DFT results

Q: What does PET-OMat-S (machine-learned potential) give for ordered CdTe₀.₅Se₀.₅ [P4̄m2]?
A: The energy of mixing from CdTe and CdSe in the F-43m structure is 12.14 meV/atom.

Q: What does bond-order (force field) give for Cd4Te3Se [P-43m]?
A: The energy of mixing from CdTe and CdSe in the F-43m structure is 9.449 meV/atom.